{"formula": "VRh3", "sg": "Pm-3m", "case": "-0.75% uniaxial strain along [111]", "xc": "HSE12", "density of states N(E) averaged over approximately EF ± 0.2 eV [states/eV per atom]": 0.337, "average band velocity magnitude at EF [10⁵ m/s]": 7.032, "strain energy [meV per atom]": 1.302, "stress along the uniaxial loading direction (positive for tension) [GPa]": -4.252}